We ran r2SCAN on ZrTiCoGe (space group Pmc21) and found that its atomic volume is 16.3 Å3/atom. When a phosphorus atom occupying a nitrogen lattice site (P_{N}) (next to 2 Mg and 4 Zr) in MgZr3N4 (space group I4/mmm, #139) (1 of 20 replaced) is calculated with HSE06, the density of states within about 0.4 eV of the Fermi energy is 0.182 states/eV per atom.